DFT results

1. bare monoclinic HfO2(001), ordered monolayer of the sulfonic acid C12H26O3S (R-SO3H → RSO3* + H*, R = dodecyl, H* on a surface anion), 2.53 molecules per nm², 2 per cell: r2SCAN+rVV10 on rev-vdW-DF2 geometries (remark: not checked against measurements; includes a rearrangement of the surface) reaction energy per molecule (from the uncoated surface and the gas, negative if favourable) -4.22 eV
2. Ni2Si in Pnma, No. 62, unsupported 0.7-nm-thick nanosheet with (001) faces, made, 12 atomic planes, Ni termination top and bottom, bulk-truncated d_12(Ni–Si) = 0.64 Å, 300 K, I ∥ [010]: PBEsol on rescaled r2SCAN geometries (remark: not checked against measurements) ballistic conductance per width 5.63 G₀/nm, ballistic conductance per cross-sectional area 0.623 ×10¹⁵ S/m², ratio to the bulk's ballistic conductance per area 0.943, ratio to the bulk's conductivity (at the same constant relaxation time) 0.896
3. gas-phase dissociative electron attachment e⁻ + SiCl4(PMe3) → SiCl3(PMe3) + Cl⁻: PBE0-D3(BJ)//ωB97X-D3(BJ) (remark: not checked against measurements) thermochemical threshold energy at 0 K 0.56 eV
4. reaction Ti(CH3)2Cp2* → Ti(CH3)Cp2* + CH3* on Si-terminated C54-TiSi2(111): rev-vdW-DF2 (remark: the barrier may be too low, as DFT didn't follow the whole path) Ti-C distance in the transition state (breaking bond) 2.84 Å, magnitude of the transition state's imaginary frequency (rigid slab) 70 cm-1, net Bader charge on the adsorbate in the transition state -0.33 e, zero-point correction to the forward barrier 0.00 eV
5. Ge-N bond-breaking reaction in wet etching of an oxidized germanium nitride surface (modeled as the cluster Ge(OH)3-NHGe(OH)3) by aqueous HCl, 3 additional explicit water molecules, 1 M preassociated etchant, associative pathway: LC-ωPBE-D3(BJ)/SMD//B3LYP-D4 (remark: this method missed its lab check) Gibbs energy barrier at 25 °C (largest rise from the reactants or any minimum reached first) 30.8 kJ/mol, log10 of the Eyring rate per bond in s⁻¹ (25 °C, 1 mol/L of preassociated etchant) 7.4
6. amorphous In-Zn oxide (In:Zn = 1:2), In atom (neighbours O at 2.13, 2.15, 2.18, 2.19 and 2.46 Å; H at 1.86 Å; nearest metal Zn at 3.10 Å; 1.86 Å from the defect) at interstitial H (charge -1; as H on metal; nearest metals In at 1.9 Å, In at 1.9 Å, In at 3.1 Å, Zn at 3.1 Å and Zn at 3.2 Å): HSE06 ΔSCF on r2SCAN geometries (remark: not checked against measurements; a learned potential made the glass; usually not the lowest form at this charge; without the cell's charged background, about 0.2 eV higher per unit of positive charge) core-level In 3d binding-energy shift (relative to its element's mean in the defect-free film) 0.11 eV
7. hexagonal La2O3 in P-3m1, No. 164, Y–vacancy pair moving on the La sublattice, path: the lowest for long-range travel within one plane, charge -3: GGA-PBEsol (remark: a rival form or path lies close; an unconfirmed saddle; not checked against measurements) migration volume (positive if pressure raises the barrier) 8.1 Å³, slope of the migration barrier with tensile biaxial strain in the (001) plane 97 meV/%, slope of the migration barrier with tensile strain under uniaxial stress along [100] (minimum over orientations) -8 meV/%, slope of the migration barrier with tensile strain under uniaxial stress along [100] (maximum over orientations) 33 meV/%
8. amorphous In-Zn-O with In:Zn = 1:3, O atom (neighbours Zn at 1.94 Å (which has 4 O), Zn at 2.05 Å (5 O), In at 2.09 Å (5 O), In at 2.24 Å (5 O); 2.53 Å from the defect) at interstitial H (charge -1; as H on metal; nearest metals Zn at 1.6 Å, Zn at 1.8 Å, In at 2.2 Å, Zn at 2.6 Å and Zn at 3.4 Å): r2SCAN ΔSCF (remark: not checked against measurements; a learned potential made the glass; usually not the lowest form at this charge; includes a lasting rearrangement of the glass; without the cell's charged background, about 0.2 eV higher per unit of positive charge) core-level O 1s binding-energy shift (relative to its element's mean in the defect-free film) 0.10 eV
9. ZnF2 (110) surface, ligand transfer F* + AlCl(CH3)2 → Cl* + AlF(CH3)2, which hands Cl to a top Zn atom (originally bonded to 5 F), in-plane supercell area: 1.65 nm2: rev-vdW-DF2//r2SCAN+rVV10 (remark: r2SCAN+rVV10 missed its lab check on barriers; a higher saddle may lie on the way; a lower path may exist; the product has a lower form) overall barrier (largest rise from any state to a later one, desorption included) 1.79 eV
10. the aqueous cleavage of the Si-H bond of Si(OSiH3)3-H (a cluster model of silicon's native oxide) by OH⁻ with N(CH3)4⁺, 3 further explicit waters, etchant at 1 mol/L, its parts already together, associative path: ωB97M-V/SMD//B3LYP-D4 (remark: this method missed its lab check) Gibbs energy of the reactant complex relative to the separated reactants (25 °C) 33.9 kJ/mol, Gibbs energy of the first transition state relative to the separated reactants (Si-O forms, 25 °C) 43.9 kJ/mol, Gibbs energy of the first intermediate relative to the separated reactants (adduct, 25 °C) -8.0 kJ/mol, Gibbs energy of the second transition state relative to the separated reactants (Si-H breaks, 25 °C) 40.5 kJ/mol, Gibbs energy of the second intermediate relative to the separated reactants (with the bond broken and a new group on the center, 25 °C) 12.9 kJ/mol, Gibbs energy of the third transition state relative to the separated reactants (H transfer, 25 °C) 29.9 kJ/mol
11. N vacancy in TiN(001)/a-Al2O3/TiN(001), at interface 1 in the electrode's terminating plane, bound to 1 Al + 5 Ti, defect density 8.6×10¹³ per cm²: HSE06 (remark: one site in one model; only its sign was checked against measurements) shift of the electron barrier (positive if the effective work function rises) -0.03 eV
12. self-trapped holes (a peroxide at charge +2) in amorphous Ga-Zn oxide (Ga:Zn = 1:1), on atoms within a few Å of an O site at the top of the valence band, originally bonded to Zn at 1.89 Å, Zn at 1.90 Å, Zn at 1.91 Å: DD-PBE0 (remark: a learned potential made the glass; not checked against measurements, and a related check on crystals missed; one site in one model) transition level below conduction band (+2/0) 2.95 eV, transition level above valence band (+2/0) 1.16 eV
13. lithium interstitial in amorphous TiO2, charge state q = +1, electron chemical potential at midgap, average over the cells' most stable sites: HSE06 on r2SCAN geometries (remark: not checked against measurements; a learned potential made the glass) solution energy (against a free Li atom) -5.35 eV
14. amorphous In-Zn-O with In:Zn = 1:5, O atom (bonded to 1 In and 3 Zn at 1.92 to 2.13 Å) (the higher in coupling of 2 such), melt-quench model no. 2, without defects: HSE06 on r2SCAN geometries (remark: such values missed their lab check; a learned potential made the glass) quadrupole coupling C_Q of ¹⁷O 2.86 MHz
15. amorphous Si3N4 with surface concentrations [F] = 4.3 nm⁻² and [NH] = 4.3 nm⁻², etch step (*N)2SiF2 + FNO(g) → (*N)SiF3 + *N(NO) (FNO breaking the Si-N back bond; once the site has reacted with 1 HF), attack on the 1.72 Å bond of the Si with pre-reaction bonds to F (1.58, 1.58 Å) and N (1.72, 1.74 Å), in a cell of 1.16 nm²: r2SCAN+rVV10 (remark: its edge-sharing tetrahedra may be unusually reactive; one patch of a glass that a learned potential made; one site of one small amorphous model; the surface is metastable, as it has a lower form) zero-point correction to the reaction energy (from the separated reactants to the product) 0.08 eV
16. amorphous InGaZnO4 of low density (5.53 g/cm³), Ga atom (bonded to 4 O; 2.50 Å from the defect) at interstitial H (charge +1; as a hydroxyl; nearest metals Zn at 2.3 Å, Ga at 2.5 Å, In at 2.6 Å, Zn at 2.8 Å and In at 2.9 Å): r²SCAN (remark: not checked against measurements; a learned potential made the glass; without the cell's charged background, about 0.2 eV higher per unit of positive charge; with the core hole its sign may differ) initial-state Ga 1s binding-energy shift (relative to its element's mean in the defect-free film) -0.12 eV, initial-state Ga 1s binding-energy shift (relative to the same atom without the defect) 0.18 eV
17. an isolated pair of neutral Cr and Sn atoms, lowest electronic state found, relative to the separate atoms: scalar-relativistic CCSD(T) (remark: not checked against measurements; less sure, as one determinant describes the pair poorly) interaction energy (1.3 Å apart) 46.92 eV
18. surface reaction CHCHCC_ads → CHCC_ads + CH_ads over Ru(10-15): rev-vdW-DF2 (remark: not checked against measurements) reaction energy (each species adsorbed separately) -0.24 eV
19. alpha-Al2O3 in R-3c, No. 167, Zn replacing Al (Zn_Al), charge 0, spin 1/2, about C1 symmetry, nucleus: O with 3 Al at 1.85 to 1.94 Å and 1 Zn at 2.11 Å, 2.6 Å from the atom with the most spin: HSE06 isotropic ¹⁷O hyperfine coupling a -11.7 MHz, axial ¹⁷O hyperfine coupling b (A∥ = a + 2b) -15.9 MHz, quadrupole coupling eQVzz/h of ¹⁷O 2.78 MHz, field-gradient asymmetry η 0.39, net spin on the atom (in its Voronoi cell) 0.091 electrons, net s spin on the atom (in its PAW sphere) 0.002 electrons
20. gas-phase dissociative ionization e⁻ + MoPhCl5 → MoCl5⁺ + Ph + 2 e⁻: r2SCAN-D4//ωB97X-D3(BJ) (remark: not checked against measurements) thermochemical threshold energy at 0 K 9.70 eV
21. amorphous Ga-Zn-O with Ga:Zn = 1:2, H atom (neighbours Ga at 1.66 Å (which has 4 O), Zn at 1.78 Å (3 O); nearest O at 2.56 and 2.65 Å) at an O vacancy holding one H (charge 0; as H on metal; the missing O was bonded to 2 Ga and 1 Zn; nearest metals Zn at 1.9 Å, Ga at 2.0 Å, Ga at 2.0 Å, Zn at 2.5 Å and Ga at 3.3 Å): r²SCAN (remark: a learned potential made the glass; it may ionize in a larger cell; this form is never the stable one in HSE06) net s spin on the atom (in its PAW sphere) 0.014 electrons
22. single Al atom on suspended single-layer 1H-WSe2 with one V_Se in the top face, where the adatom comes to rest after approaching the upper face: r2SCAN+rVV10 Bader charge of Al 0.92 e, Hirshfeld moment of Al 0.88 μB, net spin moment 3 μB, shortest Al-W distance 2.72 Å
23. Al(N(CH3)2)3Cl adsorbed on the Al/Rh-terminated RhAl(110) surface: rev-vdW-DF2 Al-Cl bond length within the adsorbate 2.17 Å
24. exchange reaction TiI4(g) + Al(CH3)3(g) → Ti(CH3)I3(g) + Al(CH3)2I(g): PBE0-D3(BJ) on a saddle from the learned potential OrbMol-v2 (remark: not checked against measurements; DFT didn't confirm this saddle) transition-state electronic energy relative to the separated reactants (singlet path, step 2 of 2) -41.1 kJ/mol
25. HfO2 in the tetragonal P42/nmc phase with 3.12% lanthanum and 3.12% tantalum substitution on the cation sublattice, fully relaxed Hf30LaTaO64 supercell, one special quasi-random structure: r2SCAN+rVV10 (remark: not checked against measurements; the tetragonal cell is distorted, and is tetragonal only on average) calculated band gap (counting any defect levels) 4.45 eV
26. a Si dangling bond (backed by two C and one N) near the interface of nitrided SiO2 on 4H-SiC(11-20), 0.6 Å into the 4H-SiC from interface 1, total charge -1, reaction: Si-H + H in a bond of the channel → bare Si + H2: HSE06 (remark: one path at one site in one model; this method missed its lab check) reaction energy (final less initial state) -1.30 eV
27. gas-phase dissociative attachment (e + FeO(OH)2 → OH⁻ + FeO(OH)): r2SCAN-D4//ωB97X-D3(BJ) (remark: not checked against measurements; the double hybrid and the other functionals disagree; a ground state's spin is unsure) thermochemical threshold energy at 0 K 1.80 eV
28. the aqueous cleavage of the Si-O bond of Si(OH)2F-OSiH3 (a cluster model of SiO2) by water (helped by NH4⁺), 3 further explicit waters, etchant at 1 mol/L, associative path: ωB97M-V/SMD//B3LYP-D4 (remark: this method missed its lab check; the change with temperature is unreliable) Gibbs energy barrier at 80 °C (largest rise from the reactants or any minimum reached first) 69.6 kJ/mol, log10 of the Eyring rate per bond in s⁻¹ (80 °C, 1 mol/L of etchant) 2.6
29. Ti(CH3)Cl3 adsorbed at the Al-terminated γ-TiAl(110) surface: detailed balance with unit sticking on RPBE//rev-vdW-DF2 (remark: the same calculation in rev-vdW-DF2 missed its lab check on binding energies) log10 of the desorption rate constant in s⁻¹ (200 °C) 7.5, log10 of the desorption rate constant in s⁻¹ (300 °C) 9.4, log10 of the desorption rate constant in s⁻¹ (400 °C) 10.7
30. NiSi in Pnma, MnP-type structure, axes b < a < c, in tension along [110], other stresses relaxed: r²SCAN strain energy (at 1% tensile strain) 1.1 meV/atom, strain energy (at 2.5% tensile strain) 6.7 meV/atom, strain energy (at 5% tensile strain) 24.3 meV/atom, strain energy (at 7.5% tensile strain) 49.8 meV/atom, strain energy (at 10% tensile strain) 81.3 meV/atom, strain energy (at 12.5% tensile strain) 115.7 meV/atom
31. a-SiC:H with 42 at.% H (modeled as Si40C44H60), reaction Si-CH3 + NH3 → Si-NH2 + CH4 of one molecule with one Si-CH3 bond, at one 1.86 Å bond picked for a low product, with the attacked Si bonded to 4 C, and the leaving C to 3 H and 1 Si at angles of 107°, 113° and 114° to the bond: PBE0-D3(BJ) on r2SCAN+rVV10 geometries (remark: the glass is a bond-switching model) calculated gap of the cell at Γ (before the molecule comes) 4.35 eV, calculated gap of the cell at Γ (with the molecule beside it, before it reacts) 4.36 eV, calculated gap of the cell at Γ (at the transition state) 3.68 eV, calculated gap of the cell at Γ (in the product) 4.36 eV
32. Si(110), with one H on each top Si atom, Si atom (in C3H9Si; bonded to 3 C, and to Si of the surface) of the adsorbed product of the step Si-H* + SiMe3(NMe2) → Si-SiMe3* + HNMe2, coverage 0.80 per nm²: HSE06 ΔSCF on r2SCAN+rVV10 geometries (remark: not checked against measurements; the product may have lower forms) core-level Si 2p3/2 binding-energy shift (relative to Si bonded to N and 3 C in gaseous SiMe3(NMe2)) -1.30 eV